hexagonal GdCuO2 (P63/mmc), biaxial ε∥ = -2%, (0001) plane by GGA-PBEsol => largest spin moment on one atom 6.836 μB, energy relative to the unstrained cell 7.398 meV/atom, mean in-plane stress, positive in tension -3.852 GPa